We ran r2SCAN+D3(BJ) on the Te_V defect in gurimite (Ba3V2O8) (12.5% Te) and found that its M_tot per cell is 1 Bohr magnetons and its largest on-site spin moment is 0.211 Bohr magnetons.
We ran rVV10 on a two-dimensional (2D) nanosheet of monoclinic Mo3S2Se3Te in Cm (2 layers) and found that its CBM effective mass is 0.60 m_e.
When tetragonal Zr4FeAg in P4/mcc is calculated with HSE, the average DOS within approximately ±0.4 eV of the Fermi level is 0.788 states/eV per atom.
When tetragonal RuPtAl2 in P4/mmm is calculated with r²SCAN, the mean atomic volume is 14 Å3/atom.
We ran r2SCAN+rVV10 on the (110) surface of Mg3PdAu in Cmcm (9.0 Å film) and found that its electron work function is 3.9 eV.
We ran HSE on the (100) surface of AlBiO4 in Cmmm (6.5 Å film) and found that its computed E_g is 0.7 eV.
We ran MS-B86bl on the Ni_Cu defect (next to 8 Cu and 4 Ta) in tetragonal Ta2Cu3 in I4/mmm (1 in 15) and found that its average DOS within approximately ±0.4 eV of the Fermi level is 0.774 states/eV per atom.
We ran HSE on the (11-20) surface of trigonal In3Cu2Co2Sb3 in P3m1 (6.2 Å film) and found that its average DOS within approximately ±0.2 eV of the Fermi level is 0.294 states/eV per atom.
When the (001) surface of tetragonal IrNi2 in I4/mmm (15.4 Å film) is calculated with rVV10, the electron work function is 5.1 eV.
When monoclinic CsRbHOCl in Cm is calculated with GGA-PBEsol, the mean atomic volume is 26 Å3/atom.
When a neutral Te-on-Pb antisite (site 5 of 6) in Pb6Cd2SeTe7 in Pm (32-atom cell, from the pure elements) is calculated with SevenNet-0 (machine-learned potential), the formation energy E_f is 1.2 eV.
We ran vdW-DF-cx on the (001) surface of tetragonal Rb2CrCl4 in I4/mmm (7.9 Å film) and found that its electron work function is 2.6 eV.